Simulation summary

A neutral vacancy on the carbon sublattice (VC) (site 5 of 8) in SnSi₇C₈ [Cm, No. 8] (32-atom simulation cell) was studied in HSE06@PBE, where its calculated widest gap in the density of states around EF equals 0.879 eV and its calculated occupied-unoccupied gap equals 0.353 eV. Within GGA-PBEsol, In₂CTe [R3m, No. 160] is found to have a ΔEf of 0.50 eV per atom. Within r²SCAN, cubic cadmium selenide(110) [F4̄3m, No. 216] (8.8 Å thick film) is found to have an average distance from each atom to its closest neighbor of 2.601 angstrom, a separation of the film's two opposite outermost atomic planes of 6.911 angstrom and a smallest interatomic separation of 2.592 angstrom. A nitrogen-on-oxygen substitution (NO) (site 3 of 3) in tantalum pentoxide [Pmmn, No. 59] (5% N substitution) was studied in GGA-PBEsol (remark: doubtful), where its total spin magnetic moment of the cell equals 1.001 Bohr magnetons and its maximum spin magnetic moment on a single atom equals 0.456 Bohr magnetons. A carbon-on-nitrogen substitution (CN) (next to 4 Al and 2 Ga) in Al₆GaScN₈ [C2/m, No. 12] (4.17% C substitution) was studied in GGA-PBEsol (remark: doubtful: the moment doesn't fit the electron count, so bands are partly filled on this k-mesh), where its total spin magnetic moment of the cell equals 0.850 Bohr magnetons and its maximum spin magnetic moment on a single atom equals 0.161 Bohr magnetons. Within DFT-LDA, a neutral fluorine interstitial defect (Fᵢ) in germanium [R3̄m, No. 166] ((111) biaxial strain ε = +2%, 32-atom cell, relative to the pure elements) (remark: doubtful: it includes the strain energy of another functional's geometry) is found to have an E_f of -2.53 eV. Within r²SCAN, AlTh₂(101) [I4/mcm, No. 140] (9.0 Å thick film) is found to have an electronic density of states near the Fermi level (within about 0.2 eV) of 1.102 states/eV per atom. Cd₂Zn₂TeSe₂S [P2, No. 3] was studied in r²SCAN, where its atomic volume equals 26.2 Å^3/atom. beta-mercury sulfide(110) [F4̄3m, No. 216] (4.2 Å thick film) was studied in GGA-PBEsol, where its electron affinity equals 4.31 eV. Within PBE+D4, AlGaAs₂(112̄0) [P3m1, No. 156] (10.0 Å thick film) is found to have a calculated band gap of 1.30 eV. Within PET-OMat-S (machine-learned potential), a phosphorus-on-tellurium substitution (PTe) (site 3 of 3) in BiSb₃Se₃Te₃ [Cm, No. 8] (substituted fraction x = 1/9) (remark: doubtful: it includes the strain energy of another functional's geometry) is found to have a ΔE_sub of 0.90 eV. SnCuNi₂(001) [Cmcm, No. 63] (6.5 Å thick film) was studied in DFT-LDA, where its electronic density of states near the Fermi level (within about 0.2 eV) equals 0.621 states/eV per atom. Within GGA-PBEsol, the (001) surface of MoCrSiGe [P21] (14.5 Å film) is found to have an electronic density of states near the Fermi level (within about 0.2 eV) of 0.655 states/eV per atom, a spin polarization near the Fermi level of 15.54 % and a maximum spin magnetic moment on a single atom of 2.074 Bohr magnetons. MoW(010) [Cmmm, No. 65] (6.7 Å thick film) was studied in PW91 (remark: doubtful), where its electronic density of states near the Fermi level (within about 0.2 eV) equals 0.874 states/eV per atom. PdTiSi₂(110) [Pmc2₁, No. 26] (8.8 Å thick film) was studied in revPBE (remark: doubtful: it includes the strain energy of another functional's geometry), where its γ_surf equals 0.93 J/m^2. A 2D slab of platinum disulfide [P3̄m1, No. 164] (3-layer) was studied in HSE03, where its E_vac − E_VBM equals 5.76 eV. A chlorine-on-sulfur substitution (ClS) in WSSe [P3̄m1, No. 164] (substituted fraction x = 1/8) was studied in PBE+D3(BJ), where its cell length a equals 3.206 angstrom, its c equals 12.46 angstrom, its mean dopant-site bond length (CN = 3) equals 2.497 angstrom and its relative change in mean atomic volume equals -0.420 %. Within GGA-PBE, GaAlSbAs [R3m] is found to have a highest zone-center phonon frequency of the computed cell of 324.8 1/cm. A neutral vacancy on the phosphorus sublattice (VP) in Al₂PAs [R3m, No. 160] (52-atom simulation cell) was studied in GGA-PBEsol, where its total spin magnetic moment of the cell equals 0.998 Bohr magnetons and its maximum spin magnetic moment on a single atom equals 0.046 Bohr magnetons. Within GGA-PBEsol, CuCoRu₂ [Pmmm, No. 47] (remark: doubtful) is found to have a bulk modulus B of 277 GPa. Within GGA-PBE, SnHfS₄(110) [Imma, No. 74] (10.2 Å thick film) (remark: doubtful: it includes the strain energy of another functional's geometry) is found to have a γ_surf of 0.34 J/m^2. Within MACE-MPA-0 (machine-learned potential), BiAgPI [R3m, No. 160] is found to have a C44 of 0.74 GPa, a Hill-averaged Poisson ratio of 0.418, an isotropic aggregate VP of 1.921 km/s, a polycrystalline transverse sound velocity of 0.722 km/s and a Debye temperature from elastic wave velocities of 80.12 K. t-hafnium oxide was studied in DFT-LDA, where its calculated band gap equals 4.49 eV. Measurements on HfO2 (monoclinic, P21/c) find a band gap of 5.7 eV. Within GGA-PBEsol, a zinc-on-aluminum substitution (ZnAl) (site 1 of 2) in Al₂InScO₆ [R3, No. 146] (substituted fraction x = 1/8) is found to have a total spin magnetic moment of the cell of 1 Bohr magnetons and a maximum spin magnetic moment on a single atom of 0.103 Bohr magnetons.